{"formula": "YbI2 (ytterbium(II) iodide)", "sg": "P-3m1, No. 164", "case": "T/K = 300", "xc": "r2SCAN+rVV10", "κ_ph [W/(m·K)]": 1.9, "monoisotopic lattice thermal conductivity [W/(m·K)]": 1.9, "κ_L at 100 nm grain size [W/(m·K)]": 1.4, "thermal diffusivity of the lattice [mm²/s]": 1.8, "C_V [MJ/(m³ K)]": 1.05, "anharmonic linewidth/frequency (heat-capacity-weighted, %)": 2.1}
{"formula": "Br2Cl5Mn2Rb3", "sg": "I4/mmm, No. 139", "case": "T/K = 300", "xc": "r2SCAN+U+rVV10", "κ_ph [W/(m·K)]": 0.91, "monoisotopic lattice thermal conductivity [W/(m·K)]": 0.91, "κ_L at 100 nm grain size [W/(m·K)]": 0.81, "thermal diffusivity of the lattice [mm²/s]": 0.65, "C_V [MJ/(m³ K)]": 1.41, "anharmonic linewidth/frequency (heat-capacity-weighted, %)": 7.9}